{"formula": "AgFeI4", "sg": "I-4", "xc": "DFT-r2SCAN", "remark": "not the ground state", "V/N [Å³ per atom]": 40}